Calculated properties

r2SCAN on HSE06 geometries gives the C_i–Au_Si complex in Si (charge 0, spin 3/2, about Cs symmetry, nucleus: Si with 4 Si at 2.32 to 2.36 Å, 3.39 Å from the atom with the most spin, mean of 2 alike) (remark: a state with opposed spins is lower; the ground state is unsure; the isotropic part lacks core polarization) a ²⁹Si Fermi contact term of -16.0 MHz and a ²⁹Si anisotropic hyperfine parameter b (with A∥ = a + 2b) of -3.20 MHz.